DFT-PBE predicts that NiAs-type manganese telluride (+1% uniaxial strain along [1-100], other dimensions held) has a calculated E_gap of 0.00 eV. In experiments on unstrained MnTe (NiAs type, P63/mmc), the band gap is 1.3 eV.

MACE-MPA-0 (machine-learned potential) predicts that WMo5C6 in Amm2, No. 38 (-1% uniaxial strain along [001]) has an E_strain of 1.486 meV/atom and a uniaxial stress (+ tensile, − compressive) of -4.651 GPa.